Calculated properties

[DFT-r2SCAN] ScNi2B2 (space group Cmmm): magnetic moment = 0.00 μB/atom